DFT results

Q: What does TASK give for B substituting for C in K2MgC2O6 (space group R-3m) (1 in 8)?
A: The net spin magnetisation per cell is 0.998 μB and the maximum local spin moment is 0.254 μB.

Q: What does r2SCAN give for La substituting for Ba in Ba2Ti5O9 (space group P4/mmm) (1 in 4)?
A: The ΔE$_{sub}$ is -1.0 eV.

Q: What does TM give for a Ge dopant on a Si site in orthorhombic CdZn$_{3}$Si$_{2}$O$_{8}$ (space group Imm2) (1-in-4 replacement) (remark: doubtful: it includes the strain energy of another functional's geometry)?
A: The ΔE$_{sub}$ is 2.7 eV.

Q: What does rVV10 give for neutral S on the Mo site in trigonal TiMoSTe$_{3}$ (space group P3m1) (54 atoms per supercell) (remark: doubtful)?
A: The net spin magnetisation per cell is 0.001 μB.